DFT (PBEsol) predicts that the band of the bend of OH bonded to Si (mixed with the Si-O stretch of OH bonded to Si; motion of the slab's own bonds; 3 modes per cell) at the reacting site before the step O-H* + Hf(OMe)4 → O-Hf(OMe)3* + MeOH on α-cristobalite SiO2(101) with 4.9 single silanols per nm² (1.6 nm² cell) (remark: such values missed their lab check in r2SCAN+rVV10) has a harmonic freq. (intensity-weighted avg.) of 992 1/cm.
r2SCAN+rVV10 gives the band of the antisymmetric Si-C stretch of C bonded to four Si (mixed with the Si-Cl stretch of Cl bonded to Si; the lower in wavenumber of 2 such; one mode per cell) at the reacting site after the step SiH2Cl2(g) → SiH2Cl* + Cl* (at the two atoms of one dimer (bare Si and bare C)) on otherwise H-covered Si(001)-2×1 (2.4 nm² cell) (remark: the product may have lower forms) a harmonic vibrational wavenumber ν̃ of 591 1/cm and a ν̃_harm with H replaced by ²H of 565 1/cm.
DFT (PBEsol) predicts that the band of the antisymmetric deformation of CH3 bonded to C (4 modes per cell) at the reacting site before the step ZnEt* → Zn* + Et* (earlier: ZnEt2 dissociates at its bond to Et) on bare ruthenium (0001) substrate (supercell cross-section 1.0 nm²) (remark: such values missed their lab check in r2SCAN+rVV10) has a harmonic freq. (intensity-weighted avg.) of 1397 1/cm.
rev-vdW-DF2 gives the band of the rock of CH2 bonded to C and N (mixed with the rock of CH3 bonded to C; the lower in wavenumber of 2 such; one mode per cell) at the reacting site after the step N-Hf(NH2)(NEtMe)2* + NH3 → N-Hf(NH2)2(NEtMe)* + HNEtMe (earlier: Hf(NEtMe)4 binds at N-H and loses NEtMe as HNEtMe, then NH3 replaces the grafted group's NEtMe with NH2, releasing HNEtMe) on β-Si3N4(0001) with 6.0 NH2 and 6.0 NH per nm² (1.5 nm² cell) (remark: such values missed their lab check in r2SCAN+rVV10; the product may have lower forms) a harmonic vibrational wavenumber ν̃ of 782 1/cm.